{"formula": "Pd", "sg": "Fm-3m", "xc": "DFT (PBE)", "bulk modulus [GPa]": 169, "lab value": "bulk modulus = 187 GPa (fcc)"}